[r2SCAN, of the electrons alone, at long wavelengths] MgAl2Te4 (space group Fd-3m, No. 227): birefringence magnitude = 0.000, index of refraction (n) = 2.847
[r2SCAN, of the electrons alone, at long wavelengths] LuAgTe2 (space group R-3m, No. 166): birefringence magnitude = 0.137, index of refraction (n) = 3.154